We ran LAK on r2SCAN geometries on a Zn atom (bonded to 4 O; 3.68 Å from the defect) at an O vacancy holding two H (charge +2; as one H on metal and a hydroxyl; the missing O was bonded to 1 Ga and 3 Zn; nearest metals Ga at 1.7 Å, Zn at 2.1 Å, Zn at 2.3 Å, Zn at 2.9 Å and Ga at 3.4 Å) in amorphous Ga-Zn-O with Ga:Zn = 1:2 (remark: such values missed their lab check; a learned potential made the glass) and found that its nuclear quadrupole coupling constant C_Q of ⁶⁷Zn is 30.2 MHz. When a Zn atom (bonded to 4 O at 1.96 to 2.03 Å) in amorphous In-Zn-O with In:Zn = 1:2 (defect-free quenched configuration #5) is calculated with r2SCAN with semicore states (remark: such values missed their lab check; a learned potential made the glass), the nuclear quadrupole coupling constant C_Q of ⁶⁷Zn is 22.4 MHz. When a Zn atom (neighbours O at 1.94, 1.97 and 2.20 Å; H at 1.61 Å; nearest metal Zn at 2.76 Å; 1.61 Å from the defect) at interstitial H (charge -1; as H on metal; nearest metals Zn at 1.6 Å, In at 1.9 Å, Zn at 2.7 Å, Zn at 3.0 Å and Zn at 3.1 Å) in amorphous In-Zn-O with In:Zn = 1:3 is calculated with HSE06 on r2SCAN geometries (remark: such values missed their lab check; a learned potential made the glass; usually not the lowest form at this charge), the nuclear quadrupole coupling constant C_Q of ⁶⁷Zn is 28.3 MHz and the quadrupolar asymmetry is 0.32. When a Zn atom (bonded to 4 O; 2.34 Å from the defect) at interstitial H (charge +1; as a hydroxyl; nearest metals Zn at 2.3 Å, Zn at 2.4 Å, Zn at 2.5 Å, Zn at 2.6 Å and In at 2.8 Å) in amorphous indium gallium zinc oxide with an atomic ratio of In:Ga:Zn = 1:3:6 is calculated with r²SCAN (remark: such values missed their lab check; a learned potential made the glass; includes a lasting rearrangement of the glass), the nuclear quadrupole coupling constant C_Q of ⁶⁷Zn is 18.5 MHz and the quadrupolar asymmetry is 0.79. When a Zn atom (bonded to 5 O; 3.09 Å from the defect) at an O vacancy (charge 0; the missing O was bonded to 2 Ga; nearest metals Ga at 1.7 Å, Ga at 1.7 Å, Zn at 2.7 Å, Ga at 2.9 Å and Zn at 3.1 Å) in amorphous indium gallium zinc oxide with an atomic ratio of In:Ga:Zn = 1:4:1 is calculated with r²SCAN (remark: such values missed their lab check; a learned potential made the glass; the sign means little, as η is near 1), the nuclear quadrupole coupling constant C_Q of ⁶⁷Zn is -9.0 MHz and the quadrupolar asymmetry is 0.99. When a Zn atom (neighbours O at 1.92, 2.00 and 2.06 Å; H at 1.59 Å; nearest metal Ga at 2.83 Å; 1.59 Å from the defect) at an O vacancy holding two H (charge 0; as two H on metals; the missing O was bonded to 2 Ga and 1 Zn; nearest metals Ga at 1.8 Å, Ga at 1.9 Å, Zn at 2.4 Å, Zn at 2.6 Å and Ga at 3.4 Å) in amorphous Ga-Zn-O with Ga:Zn = 1:1 is calculated with LAK on r2SCAN geometries (remark: such values missed their lab check; a learned potential made the glass; includes a lasting rearrangement of the glass), the nuclear quadrupole coupling constant C_Q of ⁶⁷Zn is 22.4 MHz and the quadrupolar asymmetry is 0.16. We ran HSE06 on r2SCAN geometries on a Zn atom (bonded to 5 O; to 4 O without the defect; 3.79 Å from the defect) at an O vacancy with one H 2.7 Å away (charge -1; as H on metal; the missing O was bonded to 1 In, 1 Ga and 1 Zn; the metals nearest to the vacant site are Zn at 1.8 Å, In at 1.8 Å, In at 2.8 Å, In at 2.9 Å and Ga at 3.1 Å) in amorphous indium gallium zinc oxide with an atomic ratio of In:Ga:Zn = 4:2:3 (remark: such values missed their lab check; a learned potential made the glass; metals trap two of the electrons, and in HSE06 such forms are almost never as stable as charge +1) and found that its nuclear quadrupole coupling constant C_Q of ⁶⁷Zn is 13.9 MHz. We ran LAK on r2SCAN geometries on a Zn atom (bonded to 4 O; 3.49 Å from the defect) at an O vacancy (charge 0; the missing O was bonded to 3 In and 1 Zn; nearest metals Zn at 1.9 Å, In at 1.9 Å, In at 2.1 Å, In at 2.3 Å and Ga at 3.3 Å) in amorphous indium gallium zinc oxide with an atomic ratio of In:Ga:Zn = 2:1:3 (remark: such values missed their lab check; a learned potential made the glass) and found that its nuclear quadrupole coupling constant C_Q of ⁶⁷Zn is 13.1 MHz. When a Zn atom (bonded to 4 O; 3.16 Å from the defect) at interstitial H (charge -1; as a hydroxyl; nearest metals Ga at 2.4 Å, Ga at 2.5 Å, In at 2.6 Å, In at 2.7 Å and Zn at 3.2 Å) in amorphous indium gallium zinc oxide with an atomic ratio of In:Ga:Zn = 3:1:2 is calculated with HSE06 on r2SCAN geometries (remark: such values missed their lab check; a learned potential made the glass; it may ionize in a larger cell; metals trap two of the electrons, and in HSE06 such forms are almost never as stable as charge +1), the nuclear quadrupole coupling constant C_Q of ⁶⁷Zn is -16.9 MHz. When a Zn atom (bonded to 4 O; 3.66 Å from the defect) at an O vacancy (charge 0; the missing O was bonded to 1 Ga and 3 Zn; nearest metals Ga at 1.5 Å, Zn at 1.6 Å, Zn at 2.7 Å, Zn at 2.8 Å and Zn at 3.1 Å) in amorphous Ga-Zn oxide (Ga:Zn = 1:5) is calculated with LAK on r2SCAN geometries (remark: such values missed their lab check; a learned potential made the glass), the nuclear quadrupole coupling constant C_Q of ⁶⁷Zn is 17.7 MHz. When a Zn atom (bonded to 4 O; to 5 O without the defect; 3.23 Å from the defect) at an O vacancy with one H 4.2 Å away (charge +1; as H on metal; the missing O was bonded to 3 In and 1 Zn; the metals nearest to the vacant site are In at 2.0 Å, In at 2.3 Å, In at 2.5 Å, Zn at 2.6 Å and Zn at 2.6 Å) in amorphous In-Zn-O with In:Zn = 1:1 is calculated with LAK on r2SCAN geometries (remark: such values missed their lab check; a learned potential made the glass), the nuclear quadrupole coupling constant C_Q of ⁶⁷Zn is -21.4 MHz. When a Zn atom (bonded to 4 O; to 5 O without the defect; 3.04 Å from the defect) at an O vacancy with one H 3.7 Å away (charge -1; as H on metal; the missing O was bonded to 1 In and 2 Zn; the metals nearest to the vacant site are Zn at 1.7 Å, In at 1.8 Å, Zn at 1.8 Å, Zn at 3.0 Å and In at 3.4 Å) in amorphous In-Zn-O with In:Zn = 2:1 is calculated with LAK on r2SCAN geometries (remark: such values missed their lab check; a learned potential made the glass; it may ionize in a larger cell; metals trap two of the electrons, and in HSE06 such forms are almost never as stable as charge +1), the nuclear quadrupole coupling constant C_Q of ⁶⁷Zn is -27.9 MHz.